Calculated properties

Formula; Space group; System; Method; Remark; ⁹¹Zr isotropic hyperfine coupling constant [MHz]
monoclinic zirconium dioxide; -; C-Sr pair (C_O–Sr_Zr), charge +1, spin 1/2, on the O site with 3 Zr at a mean 2.09 Å, about C1 symmetry, nucleus: Zr with 6 O at 2.00 to 2.30 Å and 1 C at 2.43 Å, 2.43 Å from the atom with the most spin; PBEsol on HSE06 geometries; "this charge is never the stable one; the isotropic part is numerically unsure by about 3 MHz; the isotropic part lacks core polarization"; -25.5
HZO (HfZrO4); #7; Al-N pair (Al_Zr–N_O), polar orthorhombic phase, Hf and Zr in alternate (001) planes, charge -1, spin 1/2, on the O site with 1 Hf and 2 Zr at a mean 2.11 Å, about C1 symmetry, nucleus: Zr with 6 O at 2.02 to 2.35 Å and 1 N at 2.25 Å, 2.25 Å from the atom with the most spin; PBEsol on HSE06 geometries; "the isotropic part is numerically unsure by about 3 MHz; the isotropic part lacks core polarization"; 8.57